Calculated properties

Within HSE06, a Si vacancy with N in place of C beside it near the interface of SiO2 on the polar faces of 4H-SiC (3.2 Å into the 4H-SiC from interface 1, the Si face, (0001), of 4H-SiC against SiO2) (remark: one site in one model; shallow levels aren't counted; the defect moves or rebonds away from this site; its rebonding leaves an atom further out short of a bond; a broken-symmetry spin state) is found to have a stable charge state in the p-type limit (E$_F$ at the top of the 4H-SiC valence band) of 3 e and a stable charge state for E$_F$ at the 4H-SiC conduction band minimum of -3 e.